Simulation summary

1. Nb3W5Se8S8 in P1: vdW-DF-C09 (remark: doubtful: it includes the strain energy of another functional's geometry) energy relative to the composition-weighted average of WSeS and NbSeS in their C2/m forms 6.031 meV/atom